First-principles data

At the transition-state theory on optB88-vdW//r2SCAN+rVV10 level, RuO4 adsorbed on a full inhibitor layer of (dimethylamino)dimethyl(octyl)silane (bound by SiMe2(nOct)(NMe2) → SiC12H28N* + ½ H2; 1.9 per nm²) on clean Ru(0001) surface (slab cell with a surface area of 1.57 nm²) (remark: not checked against measurements; the adsorbed precursor is ionized, so this holds only at about one per cell; the inhibitors move aside, over an unknown barrier; with estimated vibrations) shows an activation energy for molecular desorption from the Arrhenius equation at 250 °C of 1.25 eV, a log10[k_des,mol (s⁻¹)] at 150 °C of 0.5, a log10[k_des,mol (s⁻¹)] at 250 °C of 3.4 and a log10[k_des,mol (s⁻¹)] at 350 °C of 5.3.